Computed values

Formula  Space group  System  Theory  Remark  Result
niobium selenide (Nb₂Se₅)  I4/mmm  -  SevenNet-l3i5 (machine-learned potential)  -  volume 42.6 Å³ per atom
ordered BaTe₀.₇₅Se₀.₂₅  Pm3̄m  -  PBEsol  without LO-TO splitting  highest zone-center phonon 113 cm⁻¹
ScYO3  R3c  -2.25% uniaxial strain along [0001]  LDA  -  electron effective mass 0.94 electron masses
InGaSSe  P3m1  -  LDA  -  theoretical band gap 0.44 eV